| Compound | Symmetry | Functional | Result |
|---|---|---|---|
| CaLaSn4 | Cmcm | DFT-r2SCAN | unscreened Drude plasma energy 3.23 eV; lowest unscreened intraband plasma energy over electric-field directions 2.50 eV; lowest plasmon frequency 12.89 eV; plasmonic figure of merit −ε′/ε″ at 633 nm 0.28; total solar absorptance of an opaque surface 36 %; T_vis of a 10 nm film 20 % |
| Zr4SnSe8 | R-3m | r²SCAN+rVV10 | unscreened Drude plasma energy 2.66 eV; lowest unscreened intraband plasma energy over electric-field directions 0.47 eV; lowest plasmon frequency 1.08 eV; optical transparency window width ΔE above the plasmon 0.30 eV; total solar absorptance of an opaque surface 64 %; T_vis of a 10 nm film 37 % |
| Y4Ge2SeS | P2/m | DFT-r2SCAN | unscreened Drude plasma energy 2.04 eV; lowest unscreened intraband plasma energy over electric-field directions 1.84 eV; lowest plasmon frequency 15.82 eV; total solar absorptance of an opaque surface 62 %; T_vis of a 10 nm film 44 %; spectral width of the hyperbolic regime 0.00 eV |
| Sc12Ni5Al | Immm | DFT-r2SCAN | unscreened Drude plasma energy 1.82 eV; lowest unscreened intraband plasma energy over electric-field directions 1.47 eV; lowest plasmon frequency 13.27 eV; plasmonic figure of merit −ε′/ε″ at 633 nm 0.19; total solar absorptance of an opaque surface 42 %; T_vis of a 10 nm film 28 % |
| Pd6Cu5Au | Cmmm | DFT-r2SCAN | unscreened Drude plasma energy 5.40 eV; lowest unscreened intraband plasma energy over electric-field directions 5.23 eV; plasmonic figure of merit −ε′/ε″ at 633 nm 0.45; total solar absorptance of an opaque surface 35 %; T_vis of a 10 nm film 26 %; spectral width of the hyperbolic regime 0.00 eV |
| YMg4Ni2 | P42/mnm | DFT-r2SCAN | unscreened Drude plasma energy 4.25 eV; lowest unscreened intraband plasma energy over electric-field directions 3.79 eV; lowest plasmon frequency 11.80 eV; plasmonic figure of merit −ε′/ε″ at 633 nm 0.31; total solar absorptance of an opaque surface 31 %; T_vis of a 10 nm film 20 % |
| Y6P5S | C2/m | DFT-r2SCAN | unscreened Drude plasma energy 3.48 eV; lowest plasmon frequency 1.07 eV; optical transparency window width ΔE above the plasmon 0.51 eV; total solar absorptance of an opaque surface 64 %; T_vis of a 10 nm film 45 %; spectral width of the hyperbolic regime 0.00 eV |
| La2Rh4PtSn3 | P-4m2 | DFT-r2SCAN | unscreened Drude plasma energy 3.17 eV; lowest unscreened intraband plasma energy over electric-field directions 1.97 eV; lowest plasmon frequency 11.75 eV; plasmonic figure of merit −ε′/ε″ at 633 nm 0.19; total solar absorptance of an opaque surface 42 %; T_vis of a 10 nm film 30 % |